DFT results

gaseous MoBr2(CO)4⁺, doublet, cation of: dibromotetracarbonylmolybdenum; ωB97X-D3(BJ); zero-point energy 0.931 eV